DFT results

Within DFT (r2SCAN), Hf₄Pd₂In₅ [P2/m, monoclinic] is found to have a N(EF) including spin-orbit coupling of 0.50 per eV per atom.
Within DFT (r2SCAN), ScHfSnC [P6̄m2, hexagonal] is found to have a N(EF) including spin-orbit coupling of 0.29 per eV per atom.
Ac₂SI₂ [R3̄m, rhombohedral] was studied in r2SCAN+rVV10, where its N(EF) including spin-orbit coupling equals 0.26 per eV per atom.
Ca₅LaAu₆ [Cmmm, orthorhombic] was studied in DFT (r2SCAN), where its N(EF) including spin-orbit coupling equals 0.64 per eV per atom.